Simulation summary

r2SCAN+rVV10 predicts that the reaction O-[C3H9Si]* + HfCl4 → O-HfCl3* + [C3H9Si]Cl at a full inhibitor layer of (dimethylamino)trimethylsilane (bound by SiMe3(NMe2) + H* → SiC3H9* + C2H7N; 2.8 per nm²), less one molecule per cell, on OH-terminated wurtzite ZnO(0001) with a bridging hydroxyl density of 5.6 nm⁻² (cell footprint 1.44 nm²) (remark: not checked against measurements; other bonds change too; the polar slab has an unscreened field) has a reaction energy with the products still adsorbed, referenced to the separated reactants of -1.69 eV and a ΔEr for non-interacting reactants going to non-interacting products of -1.55 eV.

transition-state theory on optB88-vdW//r2SCAN+rVV10 gives tetrakis(dimethylamido)hafnium adsorbed on a full inhibitor layer of phenylphosphonic acid (bound by PhPO3H2 + OH* → PC6H5O3* + H* + H2O; 3.3 per nm²) on a-HfO2 slab with 6.7 surface OH per nm² (cell footprint 1.19 nm²) (remark: not checked against measurements; one patch of a glass that a learned potential made; with estimated vibrations) an Arrhenius activation energy of molecular desorption at 250 °C of 1.18 eV, a log10 of the rate constant for non-dissociative desorption in s⁻¹ at 150 °C of 5.0, a log10 of the rate constant for non-dissociative desorption in s⁻¹ at 250 °C of 7.7 and a log10 of the rate constant for non-dissociative desorption in s⁻¹ at 350 °C of 9.6.

optB88-vdW//r2SCAN+rVV10 predicts that the reaction [C6H5N]H* + Mn(iPr-amd)2 → [C6H5N]Mn(iPr-amd)* + HiPr-amd (Mn(iPr-amd)2 = bis(N,N'-diisopropylacetamidinato)manganese) at a full inhibitor layer of aniline (bound by aniline → C6H6N* + ½ H2; 4.5 per nm²), less one molecule per cell, on bare TiN(100) surface (cell footprint 1.78 nm²) (remark: not checked against measurements; the separated products may be too high) has a ΔEr for non-interacting reactants going to non-interacting products of 0.91 eV.

transition-state theory on optB88-vdW//r2SCAN+rVV10 predicts that the reaction O-[C3H9Si]* + Cu(hfac)2 → O-Cu(hfac)* + [C3H9Si]hfac (Cu(hfac)2 = bis(hexafluoroacetylacetonato)copper) at a full inhibitor layer of (dimethylamino)trimethylsilane (bound by SiMe3(NMe2) + H* → SiC3H9* + C2H7N; 2.8 per nm²), less one molecule per cell, on a-SiO2 slab with 4.1 surface OH per nm² (lateral cell area 1.45 nm², under 10 Pa of gas) (remark: not checked against measurements; from a constrained structure, not a true saddle; one patch of a glass that a learned potential made; the slab has a lower form; with estimated vibrations) has a log10 of the net turnover frequency in s⁻¹ at 150 °C, neglecting competing reactions of -14.4, a log10 of the net turnover frequency in s⁻¹ at 250 °C, neglecting competing reactions of -12.0 and a log10 of the net turnover frequency in s⁻¹ at 350 °C, neglecting competing reactions of -10.4.